Relaxed structures from a DFT study of Si on Ga's site at the P core of the 90° Shockley partial in GaP (F-43m)

They can include metastable forms and reference structures, such as a clean host or a free molecule. Learned potentials proposed many of the starting structures, and made any amorphous part.

The defect in the dipole's cell (Ga287P288Si, charge -2, net moment 1 μB), relaxed in r2SCAN:
576
Lattice="18.8726 -18.9398 0.0166 21.1277 18.9398 -0.0294 0 0 15.4207" pbc="T T T"
P 19.651 -16.179 0.044
Ga 21.851 -15.382 0.033
P 15.066 -13.032 0.036
P 21.75 -13.02 0.019
Ga 17.296 -12.235 0.03
P 10.56 -9.87 0.034
P 17.272 -9.864 0.018
Ga 12.8 -9.059 0.014
Ga 19.502 -9.076 0.01
P 19.539 -6.71 0.003
Ga 8.266 -5.881 0.027
Ga 15.097 -5.903 0.005
P 8.178 -3.519 0.026
Ga 3.661 -2.758 0.036
P 36.703 -0.4 0.031
P 7.341 2.774 -0.007
Ga 29.436 3.455 0.043
Ga 36.285 3.533 0.031
Ga 16.008 3.615 -0.009
P 22.686 5.922 -0.012
P 29.436 5.854 0.019
P 16.075 5.959 -0.006
Ga 18.279 6.734 -0.011
Ga 24.931 6.697 -0.008
Ga 31.686 6.667 0.02
P 18.293 9.088 -0.002
P 24.958 9.066 -0.001
Ga 13.874 9.829 0.008
Ga 20.507 9.872 -0.003
Ga 27.196 9.858 0.011
P 13.836 12.174 0.034
P 20.465 12.23 0.005
P 27.166 12.23 0.004
Ga 16.016 12.994 0.029
Ga 22.681 13.019 0.003
P 22.572 15.377 0.007
Ga 18.097 16.192 0.039
P 34.758 -3.567 0.102
Ga 30.554 -2.852 0.075
P 3.333 -0.402 0.1
Ga 34.414 0.292 0.085
Ga 1.095 0.399 0.064
Ga 7.603 0.389 0.06
P 34.063 2.677 0.051
Ga 13.389 0.591 0.23
P 30.894 -0.632 0.348
Ga 11.168 0.586 1.297
P 11.771 -3.431 1.795
P 27.62 -0.465 1.825
Ga 23.409 0.399 1.83
P 10.559 2.832 1.827
P 25.049 -12.98 1.917
Ga 20.645 -12.229 1.945
P 13.908 -9.876 1.948
P 20.609 -9.868 1.936
P 27.228 -9.853 1.905
Ga 16.15 -9.076 1.947
Ga 22.822 -9.073 1.928
Ga 29.452 -9.12 1.914
P 29.446 -6.785 1.908
P 16.191 -6.7 1.944
P 22.846 -6.717 1.92
P 9.45 -6.636 1.95
Ga 18.437 -5.915 1.932
Ga 25.063 -5.942 1.908
Ga 11.709 -5.819 1.883
P 25.15 -3.584 1.898
P 18.566 -3.549 1.931
Ga 27.363 -2.822 1.881
Ga 14.121 -2.698 1.904
Ga 20.815 -2.748 1.908
P 21.137 -0.394 1.891
Ga 16.83 0.4 1.942
P 4.082 2.762 1.943
P 17.044 2.766 1.918
P 23.7 2.755 1.891
Ga 25.991 3.505 1.89
Ga 6.25 3.612 1.9
Ga 19.258 3.564 1.915
Ga 12.721 3.674 1.894
P 32.797 5.809 1.946
P 19.36 5.927 1.918
P 26.059 5.887 1.911
P 12.767 6.001 1.915
Ga 8.376 6.748 1.871
Ga 14.981 6.727 1.921
Ga 21.584 6.717 1.918
P 14.983 9.07 1.932
P 21.614 9.081 1.926
P 28.336 9.059 1.938
Ga 17.184 9.859 1.927
Ga 23.843 9.871 1.927
P 17.145 12.213 1.935
P 23.813 12.237 1.933
Ga 19.346 13.011 1.933
Ga 26.043 13.042 1.936
P 19.234 15.365 1.936
Ga 21.429 16.173 1.931
P 21.137 18.532 1.94
P 16.329 -16.177 1.976
Ga 18.54 -15.378 1.969
P 18.429 -13.017 1.955
Ga 13.909 -12.271 1.964
Ga 9.443 -9.036 1.962
Ga 31.64 -5.991 1.995
P 4.829 -3.533 1.97
Si 33.737 -2.758 1.995
Ga 7.061 -2.687 1.995
P 33.402 -0.552 2.044
P 14.636 -0.382 1.974
Ga 4.472 0.407 2.008
Ga 37.779 0.403 1.952
P 30.494 2.618 2.01
Ga 32.849 3.383 1.973
Ga 28.319 6.663 1.952
P 31.639 -3.631 2.05
P 6.754 -0.33 2.115
Ga 29.835 0.305 2.146
P 11.319 -0.35 3.524
Ga 26.575 0.368 3.718
Ga 26.12 -9.108 3.836
P 26.12 -6.77 3.833
P 12.811 -6.638 3.842
Ga 28.341 -6.077 3.831
Ga 21.764 -5.918 3.845
P 28.36 -3.762 3.781
P 21.88 -3.558 3.836
P 34.8 -3.576 3.841
Ga 24.107 -2.77 3.82
Ga 10.756 -2.644 3.775
P 24.365 -0.413 3.806
Ga 20.073 0.406 3.847
P 27.074 2.701 3.843
P 13.747 2.767 3.809
P 20.348 2.765 3.837
P 7.29 2.887 3.848
Ga 15.954 3.552 3.84
Ga 22.595 3.556 3.824
Ga 9.485 3.658 3.773
P 16.046 5.914 3.848
P 22.698 5.924 3.838
P 9.473 5.996 3.792
Ga 11.676 6.75 3.84
Ga 18.257 6.708 3.847
Ga 24.943 6.707 3.837
P 11.668 9.083 3.841
P 24.978 9.085 3.849
P 19.655 -16.177 3.897
Ga 21.858 -15.381 3.888
P 15.077 -13.03 3.888
P 21.75 -13.022 3.873
Ga 17.304 -12.233 3.881
Ga 23.953 -12.229 3.858
P 10.559 -9.876 3.884
P 17.277 -9.867 3.871
P 23.911 -9.876 3.852
Ga 19.505 -9.078 3.863
Ga 12.791 -9.034 3.866
P 19.541 -6.715 3.855
Ga 15.077 -5.876 3.869
Ga 8.339 -5.777 3.884
P 15.175 -3.504 3.874
P 8.36 -3.363 3.889
Ga 3.635 -2.765 3.887
Ga 17.466 -2.738 3.856
P 3.316 -0.405 3.887
P 17.82 -0.389 3.903
P 36.808 -0.399 3.921
Ga 34.562 0.317 3.852
Ga 1.086 0.401 3.884
Ga 13.529 0.388 3.884
P 34.092 2.682 3.879
Ga 29.418 3.437 3.932
Ga 36.303 3.54 3.87
P 29.429 5.84 3.899
Ga 31.684 6.66 3.868
P 18.28 9.068 3.854
Ga 13.882 9.824 3.862
Ga 20.495 9.861 3.854
Ga 27.221 9.895 3.859
P 13.856 12.162 3.888
P 20.454 12.221 3.861
P 27.221 12.286 3.857
Ga 16.033 12.988 3.854
Ga 22.669 13.013 3.858
P 22.553 15.371 3.862
Ga 18.135 16.191 3.856
Ga 30.482 -2.882 4.004
Ga 7.741 0.581 4.113
P 29.901 -0.59 4.454
Ga 9.957 0.578 5.171
P 27.843 -0.609 5.438
P 25.146 -3.605 5.743
Ga 27.368 -2.912 5.697
Ga 23.355 0.415 5.742
P 10.53 2.825 5.684
Ga 25.954 3.544 5.745
Ga 12.73 3.582 5.745
Ga 8.376 6.734 5.734
P 16.323 -16.175 5.838
Ga 18.538 -15.379 5.828
P 18.428 -13.016 5.812
P 25.044 -12.982 5.799
Ga 13.947 -12.225 5.811
Ga 20.645 -12.231 5.802
P 20.608 -9.868 5.792
P 27.222 -9.862 5.765
P 13.925 -9.847 5.792
Ga 16.164 -9.065 5.795
Ga 22.821 -9.076 5.777
Ga 29.436 -9.112 5.785
Ga 9.442 -9.04 5.81
P 29.427 -6.78 5.782
P 16.202 -6.698 5.785
P 22.845 -6.72 5.772
P 9.449 -6.641 5.809
Ga 25.064 -5.957 5.761
Ga 31.631 -6.02 5.831
Ga 18.445 -5.915 5.782
Ga 11.705 -5.822 5.789
P 4.803 -3.558 5.805
P 18.572 -3.554 5.773
P 11.758 -3.429 5.785
Ga 20.816 -2.753 5.765
Ga 33.707 -2.767 5.813
Ga 7.021 -2.702 5.798
Ga 14.08 -2.677 5.823
P 21.129 -0.399 5.771
P 33.482 -0.417 5.782
Ga 4.307 0.396 5.846
Ga 16.678 0.408 5.825
Ga 37.84 0.412 5.843
P 4.072 2.765 5.804
P 17.024 2.762 5.773
P 23.679 2.767 5.76
Ga 32.947 3.511 5.811
Ga 6.249 3.609 5.798
Ga 19.251 3.553 5.763
P 12.757 5.937 5.754
P 19.356 5.92 5.772
P 26.046 5.913 5.772
P 32.849 5.892 5.795
Ga 14.964 6.71 5.776
Ga 21.582 6.708 5.767
Ga 28.307 6.685 5.803
P 14.976 9.059 5.789
P 21.61 9.073 5.778
P 28.331 9.073 5.792
Ga 17.177 9.862 5.777
Ga 23.839 9.859 5.777
P 17.139 12.22 5.785
P 23.803 12.224 5.783
Ga 19.343 13.015 5.79
Ga 26.03 13.024 5.78
P 19.221 15.37 5.792
Ga 21.425 16.176 5.793
P 21.202 18.543 5.818
P 31.593 -3.69 5.877
P 6.494 -0.385 5.869
P 14.385 -0.324 5.94
P 30.693 2.699 5.866
Ga 31.253 0.383 6.096
P 9.803 -0.375 7.378
Ga 26.84 0.375 7.498
Ga 10.402 -2.669 7.625
P 24.523 -0.407 7.59
P 27.118 2.725 7.639
Ga 9.499 3.628 7.627
Ga 21.854 -15.379 7.746
P 15.075 -13.018 7.745
P 21.754 -13.017 7.73
Ga 17.304 -12.226 7.741
Ga 23.947 -12.194 7.715
P 10.561 -9.869 7.741
P 17.276 -9.857 7.728
P 23.917 -9.846 7.707
Ga 12.801 -9.057 7.723
Ga 19.506 -9.072 7.72
Ga 26.132 -9.08 7.692
P 12.839 -6.676 7.697
P 19.541 -6.707 7.713
P 26.143 -6.734 7.692
Ga 28.357 -5.98 7.703
Ga 8.265 -5.881 7.738
Ga 15.096 -5.902 7.715
Ga 21.77 -5.914 7.701
P 28.4 -3.635 7.674
P 34.813 -3.602 7.728
P 8.177 -3.519 7.738
P 15.223 -3.54 7.706
P 21.894 -3.55 7.689
Ga 3.657 -2.759 7.749
Ga 17.491 -2.754 7.705
Ga 24.13 -2.755 7.666
P 17.826 -0.403 7.704
P 36.742 -0.407 7.742
Ga 20.054 0.409 7.684
P 34.085 2.707 7.749
P 7.34 2.774 7.704
P 20.334 2.766 7.696
P 13.818 2.89 7.698
Ga 29.439 3.459 7.75
Ga 16.008 3.617 7.701
Ga 22.58 3.562 7.687
Ga 36.304 3.553 7.74
P 22.684 5.925 7.7
P 29.436 5.856 7.727
P 9.467 5.969 7.656
P 16.075 5.96 7.704
Ga 11.677 6.718 7.679
Ga 18.277 6.74 7.7
Ga 24.929 6.699 7.703
Ga 31.687 6.669 7.723
P 11.67 9.054 7.684
P 18.289 9.095 7.708
P 24.956 9.069 7.711
Ga 13.875 9.833 7.718
Ga 20.504 9.874 7.708
Ga 27.194 9.86 7.72
P 13.844 12.175 7.749
P 20.461 12.232 7.717
P 27.164 12.231 7.714
Ga 16.032 12.993 7.716
Ga 22.678 13.019 7.715
P 22.566 15.377 7.719
Ga 18.112 16.172 7.727
P 19.656 -16.177 7.759
Ga 30.598 -2.871 7.834
P 3.344 -0.402 7.818
Ga 34.489 0.339 7.753
Ga 1.113 0.401 7.793
Ga 7.602 0.389 7.771
Ga 13.39 0.591 7.941
P 31.098 -0.627 8.211
Ga 11.168 0.586 9.007
P 11.771 -3.431 9.506
P 27.628 -0.463 9.503
Ga 23.408 0.401 9.54
P 10.559 2.831 9.537
P 25.046 -12.983 9.628
P 20.611 -9.866 9.645
P 27.219 -9.862 9.615
Ga 22.823 -9.072 9.638
Ga 29.441 -9.134 9.623
P 29.43 -6.805 9.618
P 22.848 -6.715 9.629
Ga 18.439 -5.914 9.642
Ga 25.065 -5.94 9.617
Ga 11.709 -5.819 9.593
P 25.15 -3.581 9.602
P 18.568 -3.548 9.64
Ga 27.364 -2.823 9.591
Ga 14.122 -2.697 9.615
Ga 20.818 -2.748 9.617
P 33.333 -0.497 9.6
P 21.138 -0.393 9.6
P 17.043 2.767 9.629
P 23.7 2.756 9.6
Ga 25.99 3.507 9.599
Ga 6.248 3.609 9.612
Ga 19.256 3.568 9.627
Ga 12.721 3.674 9.604
P 19.357 5.933 9.631
P 26.059 5.888 9.62
P 12.768 6 9.625
Ga 8.372 6.741 9.581
Ga 14.981 6.729 9.631
Ga 21.582 6.721 9.63
P 14.983 9.07 9.642
P 21.61 9.085 9.638
P 28.336 9.063 9.646
Ga 17.181 9.871 9.64
Ga 23.84 9.872 9.639
P 23.809 12.238 9.646
Ga 19.337 13.016 9.646
Ga 26.04 13.041 9.648
Ga 21.419 16.171 9.647
P 16.329 -16.175 9.69
Ga 18.54 -15.377 9.683
P 18.431 -13.015 9.666
Ga 13.911 -12.264 9.673
Ga 20.646 -12.228 9.656
P 13.909 -9.872 9.657
Ga 16.152 -9.073 9.657
Ga 9.443 -9.036 9.671
P 16.192 -6.698 9.654
P 9.451 -6.637 9.66
Ga 31.62 -6.016 9.713
P 4.824 -3.534 9.683
Ga 33.738 -2.798 9.679
Ga 7.058 -2.689 9.707
P 14.636 -0.382 9.685
Ga 4.476 0.405 9.726
Ga 16.83 0.402 9.655
Ga 37.773 0.401 9.676
P 30.49 2.63 9.721
P 4.082 2.76 9.656
Ga 32.85 3.398 9.672
P 32.796 5.819 9.65
Ga 28.318 6.668 9.658
P 17.135 12.224 9.651
P 19.224 15.369 9.653
P 21.133 18.532 9.658
P 31.584 -3.689 9.782
P 6.757 -0.331 9.829
Ga 29.819 0.32 9.889
P 11.319 -0.35 11.235
Ga 26.591 0.361 11.421
Ga 26.114 -9.113 11.547
P 26.11 -6.776 11.544
Ga 28.33 -6.085 11.54
P 28.323 -3.772 11.505
P 21.882 -3.557 11.545
Ga 24.109 -2.77 11.53
Ga 10.756 -2.644 11.486
P 24.375 -0.413 11.508
Ga 34.425 0.355 11.536
P 13.747 2.768 11.52
P 20.349 2.766 11.547
Ga 22.596 3.555 11.535
Ga 9.486 3.656 11.483
P 22.698 5.924 11.548
P 9.472 5.994 11.502
Ga 24.944 6.706 11.548
P 11.666 9.079 11.549
P 19.652 -16.179 11.61
Ga 21.856 -15.383 11.6
P 15.075 -13.025 11.597
P 21.747 -13.024 11.584
Ga 17.302 -12.232 11.591
Ga 23.949 -12.232 11.569
P 10.56 -9.875 11.595
P 17.277 -9.865 11.581
P 23.906 -9.88 11.563
Ga 19.505 -9.078 11.572
Ga 12.792 -9.033 11.577
P 19.541 -6.714 11.565
P 12.812 -6.637 11.553
Ga 15.078 -5.875 11.58
Ga 21.765 -5.918 11.555
Ga 8.339 -5.779 11.595
P 34.816 -3.585 11.63
P 15.177 -3.503 11.584
P 8.36 -3.364 11.599
Ga 3.627 -2.766 11.601
Ga 17.468 -2.738 11.566
P 3.311 -0.407 11.602
P 17.823 -0.388 11.614
P 36.707 -0.406 11.592
Ga 1.079 0.398 11.6
Ga 13.529 0.388 11.595
Ga 20.077 0.406 11.558
P 27.075 2.7 11.55
P 34.074 2.719 11.591
P 7.291 2.885 11.559
Ga 29.41 3.457 11.638
Ga 36.299 3.546 11.579
Ga 15.954 3.553 11.551
P 16.046 5.916 11.559
P 29.427 5.853 11.606
Ga 11.676 6.747 11.55
Ga 18.254 6.715 11.56
Ga 31.684 6.661 11.579
P 18.275 9.078 11.57
P 24.978 9.084 11.559
Ga 13.882 9.821 11.573
Ga 20.49 9.866 11.567
Ga 27.221 9.895 11.57
P 13.86 12.152 11.599
P 20.447 12.226 11.576
P 27.221 12.285 11.568
Ga 16.032 13.007 11.585
Ga 22.663 13.014 11.572
P 22.542 15.372 11.58
Ga 18.115 16.18 11.585
Ga 30.448 -2.913 11.699
Ga 7.743 0.58 11.825
P 29.873 -0.608 12.125
Ga 9.959 0.578 12.883
P 27.836 -0.62 13.152
Ga 27.352 -2.921 13.425
P 10.53 2.826 13.395
Ga 8.374 6.73 13.444
P 16.308 -16.179 13.546
Ga 18.527 -15.385 13.537
P 18.422 -13.021 13.522
P 25.042 -12.985 13.509
Ga 13.944 -12.226 13.523
Ga 20.639 -12.235 13.513
P 20.604 -9.872 13.502
P 27.218 -9.868 13.475
P 13.925 -9.848 13.503
Ga 16.164 -9.065 13.506
Ga 22.817 -9.08 13.488
Ga 29.433 -9.119 13.492
Ga 9.444 -9.042 13.522
P 29.418 -6.789 13.491
P 16.203 -6.698 13.495
P 22.839 -6.724 13.483
P 9.45 -6.642 13.52
Ga 25.057 -5.961 13.473
Ga 31.621 -6.028 13.529
Ga 18.446 -5.916 13.492
Ga 11.706 -5.822 13.499
P 4.804 -3.559 13.515
P 18.574 -3.554 13.483
P 25.132 -3.609 13.46
P 11.759 -3.429 13.495
Ga 20.82 -2.753 13.475
Ga 33.672 -2.755 13.534
Ga 7.022 -2.702 13.508
Ga 14.081 -2.677 13.534
P 21.139 -0.4 13.48
P 33.412 -0.41 13.492
Ga 16.68 0.407 13.535
Ga 23.37 0.41 13.454
Ga 37.77 0.4 13.522
P 4.072 2.763 13.514
P 17.024 2.762 13.483
P 23.683 2.764 13.469
Ga 25.957 3.538 13.457
Ga 32.932 3.514 13.534
Ga 6.249 3.608 13.507
Ga 12.73 3.582 13.456
Ga 19.252 3.552 13.473
P 12.757 5.938 13.465
P 19.356 5.919 13.481
P 26.048 5.909 13.482
P 32.846 5.894 13.512
Ga 14.964 6.708 13.487
Ga 21.583 6.708 13.477
Ga 28.307 6.686 13.517
P 14.976 9.057 13.502
P 21.61 9.072 13.487
P 28.332 9.073 13.503
Ga 17.173 9.868 13.5
Ga 23.84 9.858 13.488
P 17.131 12.228 13.517
P 23.803 12.223 13.492
Ga 19.335 13.021 13.507
Ga 26.031 13.023 13.49
P 19.208 15.377 13.525
Ga 21.413 16.178 13.515
P 21.156 18.542 13.515
P 31.57 -3.704 13.576
P 6.494 -0.386 13.579
Ga 4.307 0.395 13.555
P 30.676 2.72 13.564
P 14.386 -0.323 13.651
Ga 31.167 0.402 13.768
P 9.803 -0.375 15.088
Ga 26.863 0.365 15.221
Ga 10.403 -2.669 15.335
P 24.533 -0.41 15.308
Ga 9.5 3.629 15.337
Ga 23.943 -12.199 15.425
P 23.91 -9.853 15.418
Ga 26.124 -9.092 15.402
P 26.128 -6.75 15.404
P 12.839 -6.677 15.408
Ga 28.338 -6.005 15.412
Ga 21.767 -5.916 15.413
P 28.379 -3.676 15.394
P 21.891 -3.551 15.404
P 15.224 -3.541 15.417
Ga 17.492 -2.754 15.414
Ga 24.125 -2.755 15.385
P 17.828 -0.404 15.413
Ga 20.059 0.407 15.392
P 27.119 2.72 15.353
P 20.336 2.764 15.404
P 13.818 2.89 15.409
Ga 22.582 3.559 15.397
P 9.467 5.97 15.367
Ga 11.677 6.718 15.39
P 11.669 9.055 15.394
